Simulation summary

[r2SCAN+rVV10] ScAlN₂ (P4̄m2): volume = 12.3 Å³ per atom
[SevenNet-0+D3(BJ) (machine-learned potential)] Ga₂AlInSe₆ (Cm): volume = 24.1 Å³ per atom
[HSE06] YTaN2O (Pnma): volume = 12.2 Å³ per atom
[optB88-vdW] SrPd₂InSi (P4/nmm): volume = 21.2 Å³ per atom